- Ru(0001) surface with a 1/4 ML p(2×2) oxygen adlayer in hcp hollow sites, surface Ru atom (bonded to O and 9 Ru, and to C of the adsorbate; 1.0 Å below the adsorbate-free surface's top heavy atom; one of 2 alike) beside reacted ZnEt2 (split into C2H5Zn (on Ru) and C2H5 (on Ru)), coverage 0.57 per nm²: r²SCAN on r²SCAN+rVV10 geometries (remark: other products may be lower) Bader charge of Ru (ground state) 0.31 e, Bader charge of Ru (with the core hole, counting its charge) -0.02 e, range of the initial-state Ru 3d5/2 shifts over the like atoms (highest less lowest) 0.08 eV